Simulation summary

rVV10 predicts that Pb at the Bi position in a sheet of SnBiSbTe4 (on 1 of 4 sublattice sites) has a WF of 5.21 eV.

HSE06 predicts that intermetallic MgTiAuAg (F-43m, #216) (remark: doubtful: it includes the strain energy of another functional's geometry) has a formation energy from the elements of -0.24 eV per atom.

r2SCANh predicts that a neutral missing Cd atom (site 1 of 3) in ordered Cd0.5Zn0.5O (P3m1, #156) (36-atom simulation cell) has a theoretical largest Eg near the Fermi energy of 0.761 eV, a theoretical HOMO-LUMO gap of 0.000 eV, a total spin magnetic moment of the cell of 2 Bohr magnetons and a largest on-site spin moment of 0.418 Bohr magnetons.

r2SCAN gives W at the Sn position in stannite copper cadmium tin selenide (I-42m, #121) (on 1 of 4 sublattice sites) a theoretical HOMO-LUMO gap of 0.000 eV.